| crystal | symmetry | case | functional | result | lab value |
|---|---|---|---|---|---|
| tetragonal GaAs (100) surface | P42/mnm | thickness t = 13.8 Å | PBEsol+D3(BJ) | ionization energy 5.07 eV | GaAs (F-43m): ionisation energy 5.4 eV (single crystal, (100) face, 298 K, photoemission yield spectroscopy) |
| tetragonal HgBeGeSe4 | I-4 | In atom occupying a Ge lattice site, site fraction 1/5 | PET-OMat-S (machine-learned potential) | substitution energy -0.05 eV | - |
| tetragonal In3HfSc2 | P4/mmm | neutral In-site vacancy (next to 4 In and 8 Sc), simulation box of 24 atoms | r2SCAN | mean outward shift of the defect site's first shell of neighbours -0.034 Å; largest shift of a host atom 0.082 Å | - |
| PbInClI2 | - | two-dimensional crystal | PBEsol | calculated widest gap near the Fermi level 2.046 eV; calculated gap between filled and empty levels 2.046 eV | - |